CsTlBrF<sub>2</sub> (space group Imm2), +1% uniaxial strain along [001]
functional: MACE-MPA-0+D3(BJ) (machine-learned potential)
strain energy per atom: 0.119 meV per atom
σ (uniaxial, tension positive): 0.136 GPa

CsYCdSe3 (space group Cmcm), -2% biaxial strain in the (010) plane
functional: AM05
strain energy per atom: 5.957 meV per atom
average in-plane normal stress (+ tensile, − compressive): -1.556 GPa

cadmium manganese telluride (CdMnTe<sub>2</sub>) (space group Cm), -1.5% biaxial strain in the (001) plane
functional: CHGNet 0.3.0 (machine-learned potential)
strain energy per atom: 1.297 meV per atom
average in-plane normal stress (+ tensile, − compressive): -0.384 GPa

sodium oxide (Na<sub>2</sub>O) (space group Fm-3m), +3% shear strain between [001] and [110]
functional: LDA
strain energy per atom: 1.123 meV per atom
shear component of the stress tensor: 0.903 GPa

lithium carbide (LiC) (space group Immm), -1.2% biaxial strain in the (001) plane
functional: CHGNet 0.3.0+D3(BJ) (machine-learned potential)
strain energy per atom: 1.083 meV per atom
average in-plane normal stress (+ tensile, − compressive): -1.091 GPa

CdZnSeTe (space group R3m), +1.2% biaxial strain in the (10-10) plane
functional: Stillinger-Weber (force field)
strain energy per atom: 2.320 meV per atom
average in-plane normal stress (+ tensile, − compressive): 1.088 GPa

cubic BaTiO3 (space group Pm-3m), -4.5% biaxial strain in the (110) plane, other dimensions held
functional: rigid-ion Morse (force field)
strain energy per atom: 73.80 meV per atom
average in-plane normal stress (+ tensile, − compressive): -22.90 GPa

stishovite (SiO<sub>2</sub>), +1.2% shear strain between [001] and [100]
functional: CHGNet 0.3.0 (machine-learned potential)
strain energy per atom: 0.712 meV per atom
shear component of the stress tensor: 2.295 GPa

SiC (space group P-6m2), +3.6% biaxial strain in the (0001) plane, other dimensions held
functional: rev-vdW-DF2
strain energy per atom: 69.62 meV per atom
average in-plane normal stress (+ tensile, − compressive): 20.61 GPa

rhombohedral GeSb<sub>2</sub>Te<sub>4</sub>, +1.8% shear strain between [11-20] and [1-100]
functional: PBE
strain energy per atom: 0.467 meV per atom
shear component of the stress tensor: 0.263 GPa

ordered Mg<sub>0.5</sub>Zn<sub>0.5</sub>F<sub>2</sub> (space group P-42<sub>1</sub>m), -1% biaxial strain in the (001) plane
functional: PBE
strain energy per atom: 1.319 meV per atom
average in-plane normal stress (+ tensile, − compressive): -1.500 GPa

beta-Ga2O3 (space group C2/m), +1.2% biaxial strain in the (001) plane
functional: MACE-MPA-0+D3(BJ) (machine-learned potential)
strain energy per atom: 3.068 meV per atom
average in-plane normal stress (+ tensile, − compressive): 3.775 GPa

chalcopyrite MgSiN<sub>2</sub> (space group I-42d), -3.6% biaxial strain in the (001) plane, other dimensions held
functional: CHGNet 0.3.0 (machine-learned potential)
strain energy per atom: 30.47 meV per atom
average in-plane normal stress (+ tensile, − compressive): -14.02 GPa

indium gallium arsenide (InGa<sub>2</sub>As<sub>3</sub>) (space group I-4m2), +0.8% biaxial strain in the (001) plane
functional: PBEsol
strain energy per atom: 0.854 meV per atom
average in-plane normal stress (+ tensile, − compressive): 0.750 GPa

PbCdSSe (space group R3m), +3% biaxial strain in the (11-20) plane, other dimensions held
functional: PET-OMAD-S (machine-learned potential)
strain energy per atom: 17.10 meV per atom
average in-plane normal stress (+ tensile, − compressive): 3.506 GPa

MoSTe (space group P-3m1), -0.8% biaxial strain in the (0001) plane
functional: SevenNet-l3i5+D3(BJ) (machine-learned potential)
strain energy per atom: 1.263 meV per atom
average in-plane normal stress (+ tensile, − compressive): -1.237 GPa

indium gallium aluminum phosphide (InGa<sub>2</sub>Al<sub>2</sub>P<sub>5</sub>) (space group R3m), +1.5% biaxial strain in the (11-20) plane
functional: PET-MAD-S 1.6 (machine-learned potential)
strain energy per atom: 4.878 meV per atom
average in-plane normal stress (+ tensile, − compressive): 2.370 GPa

PbSi<sub>6</sub>C<sub>7</sub> (space group R3m), -1% biaxial strain in the (0001) plane
functional: PET-MAD-S 1.6 (machine-learned potential)
strain energy per atom: 3.357 meV per atom
average in-plane normal stress (+ tensile, − compressive): -4.844 GPa

copper aluminum chloride (CuAlCl<sub>4</sub>) (space group P2/m), -1.2% uniaxial strain along [100]
functional: r²SCAN
remark: doubtful: it includes the strain energy of another functional's geometry
strain energy per atom: 1.599 meV per atom

intermetallic Fe<sub>3</sub>Co<sub>2</sub>Ni (space group P4/mmm), -1% biaxial strain in the (100) plane
functional: MACE-MPA-0 (machine-learned potential)
strain energy per atom: 1.199 meV per atom
average in-plane normal stress (+ tensile, − compressive): -1.575 GPa

D019 Ti<sub>3</sub>Ga, -0.75% uniaxial strain along [11-20]
functional: r²SCAN
strain energy per atom: 0.307 meV per atom
σ (uniaxial, tension positive): -0.929 GPa

indium telluride (InTe) (space group P6<sub>3</sub>/mmc), +1.6% uniaxial strain along [11-20]
functional: CHGNet 0.3.0+D3(BJ) (machine-learned potential)
strain energy per atom: 0.013 meV per atom
σ (uniaxial, tension positive): 0.002 GPa

intermetallic Pd<sub>7</sub>Ga<sub>3</sub> (space group C2/m), -1% biaxial strain in the (001) plane
functional: PET-OMAD-S (machine-learned potential)
strain energy per atom: 2.366 meV per atom
average in-plane normal stress (+ tensile, − compressive): -2.689 GPa

B1 AgCl, -1% biaxial strain in the (111) plane
functional: GFN1-xTB (tight binding)
strain energy per atom: 0.187 meV per atom
average in-plane normal stress (+ tensile, − compressive): -0.142 GPa

Sb2Te3 (space group R-3m), -3% biaxial strain in the (0001) plane
functional: PBE+D3(BJ)
remark: doubtful
strain energy per atom: 12.63 meV per atom

Ti8C5 (space group R-3m), +1% biaxial strain in the (11-20) plane, other dimensions held
functional: PET-OMat-S (machine-learned potential)
strain energy per atom: 3.131 meV per atom
average in-plane normal stress (+ tensile, − compressive): 3.958 GPa

rutile VO<sub>2</sub> (space group P4<sub>2</sub>/mnm), +1% biaxial strain in the (001) plane
functional: MACE-MPA-0 (machine-learned potential)
strain energy per atom: 1.588 meV per atom
average in-plane normal stress (+ tensile, − compressive): 2.344 GPa

WMoSe3Te (space group P3m1), +2% biaxial strain in the (0001) plane, other dimensions held
functional: PET-MAD-S 1.6+D3(BJ) (machine-learned potential)
strain energy per atom: 9.784 meV per atom
average in-plane normal stress (+ tensile, − compressive): 3.495 GPa

WSSe, two-dimensional (2D) nanosheet, +2% uniaxial strain along a shortest lattice vector
functional: r²SCAN
strain energy per atom: 4.763 meV per atom
uniaxial stress as force per unit width (positive for tension): 2.499 N/m

CuPt-ordered InP<sub>0.5</sub>As<sub>0.5</sub>, +0.5% uniaxial strain along [0001]
functional: PBE+D3(BJ)
strain energy per atom: 0.198 meV per atom
σ (uniaxial, tension positive): 0.468 GPa

barium chromium manganese oxide (Ba<sub>2</sub>CrMnO<sub>6</sub>) (space group P-3m1), +1% biaxial strain in the (0001) plane
functional: PET-OMat-S (machine-learned potential)
strain energy per atom: 1.671 meV per atom
average in-plane normal stress (+ tensile, − compressive): 1.800 GPa

ordered Hf<sub>0.75</sub>Ti<sub>0.25</sub>N (space group Pm-3m), -1.5% biaxial strain in the (001) plane
functional: PET-OMAD-S (machine-learned potential)
strain energy per atom: 10.45 meV per atom
average in-plane normal stress (+ tensile, − compressive): -10.84 GPa